DFT results

Po2 Sb2 Te1 (C2/m) / r2SCAN+rVV10 / calculated density: 7.59 g cm⁻³ / E_hull (compound itself excluded from the hull): 16 meV per atom / energy of cohesion: 2.65 eV/atom
O2 W1 (Pmna) / r2SCAN+U / calculated density: 9.70 g cm⁻³ / E_hull (compound itself excluded from the hull): 165 meV per atom; vs experiment: O2 W1 (monoclinic, P21/c): density = 10.8 g/cm³ (298 K)
Al3 S6 Y1 (Pbca) / r2SCAN+rVV10 / calculated density: 2.98 g cm⁻³ / E_hull (compound itself excluded from the hull): 40 meV per atom / energy of cohesion: 4.92 eV/atom
Cu1 Fe1 Lu2 O5 (P-6m2) / r2SCAN+U / calculated density: 7.67 g cm⁻³